bare Rh(111), surface Rh atom (bonded to H and 9 Rh; level with the adsorbate-free surface's top heavy atom; one of 4 alike) beside reacted SiH3 (split into SiH (on Rh) and 2 × H (on Rh)), coverage 1.01 per nm² | r²SCAN+rVV10 (remark: other products may be lower) | interatomic distance between bonded Rh and H atoms 1.88 Å | d_min(Rh–Rh) 2.63 Å | max. Rh-Rh bond distance 2.74 Å